At the r2SCAN level, rocksalt YSe (-1.6% uniaxial strain along [001]) shows a density of states within about 0.2 eV of the Fermi level of 0.479 states/eV per atom, a mean Fermi velocity of 8.655 10⁵ m/s, an energy relative to the unstrained cell of 3.810 meV/atom and a uniaxial stress, positive in tension of -3.400 GPa.

At the WC level, CuAg7 (Fm-3m, no. 225) shows a density of states within about 0.2 eV of the Fermi level of 0.281 states/eV per atom.

At the LAK level, Ti2TaOs (P4/mmm, no. 123) shows a density of states within about 0.2 eV of the Fermi level of 0.858 states/eV per atom and a mean Fermi velocity of 3.791 10⁵ m/s.

According to v2-sregTM, TlFeSe2 (C2/m, no. 12) (-3% uniaxial strain along [010]) (remark: not the ground state; doubtful) has a density of states within about 0.2 eV of the Fermi level of 0.768 states/eV per atom.

At the TM level, AlBSb2 (R3m, no. 160) (+2.25% biaxial strain in the (10-10) plane) shows a density of states within about 0.2 eV of the Fermi level of 0.039 states/eV per atom.

At the PBEsol level, FeSi (Pm-3m) shows a density of states within about 0.2 eV of the Fermi level of 0.353 states/eV per atom.

According to rev-vdW-DF2, Hf2ZrSe4Te2 (P-3m1, no. 164) (+0.5% biaxial strain in the (0001) plane) has a density of states within about 0.2 eV of the Fermi level of 0.207 states/eV per atom, an energy relative to the unstrained cell of 0.438 meV/atom and a mean in-plane stress, positive in tension of 0.579 GPa.

At the HSE06 level, Ca2Co3Cd (R-3m, no. 166) (spins 120° order) shows a density of states within about 0.2 eV of the Fermi level of 0.379 states/eV per atom and a largest spin moment on one atom of 1.912 μB.

According to r2SCAN+SOC, Hf3Nb3Pt2 (Pmm2, no. 25) (-1.5% uniaxial strain along [010]) has a density of states within about 0.2 eV of the Fermi level of 0.570 states/eV per atom, an energy relative to the unstrained cell of 4.085 meV/atom and a uniaxial stress, positive in tension of -4.740 GPa.

According to vdW-DF-cx, Co3Pd2 (P4/mmm, no. 123) has a density of states within about 0.2 eV of the Fermi level of 1.250 states/eV per atom, a spin polarisation near the Fermi level of -74.84 % and a largest spin moment on one atom of 1.885 μB.

According to MS1, Ti5Mo4Ni (P4/mmm, no. 123) has a density of states within about 0.2 eV of the Fermi level of 1.303 states/eV per atom.

According to BEEF-vdW, Ni3Co2 (Cmmm, no. 65) (on the lattice of Rh3Co2) has a density of states within about 0.2 eV of the Fermi level of 1.464 states/eV per atom, a spin polarisation near the Fermi level of -77.78 % and a largest spin moment on one atom of 1.878 μB.

According to MS-B86bl, LaPt2Sn2 (P4/nmm, no. 129) has a density of states within about 0.2 eV of the Fermi level of 0.527 states/eV per atom.

At the HSEsol level, AgRh2CoAl4 (R-3m) shows a density of states within about 0.2 eV of the Fermi level of 0.365 states/eV per atom.

At the LAK level, alpha-ZrCr2 shows a density of states within about 0.2 eV of the Fermi level of 0.571 states/eV per atom.

At the HSE06 level, Au5Al (P4/mmm, no. 123) shows a density of states within about 0.2 eV of the Fermi level of 0.236 states/eV per atom.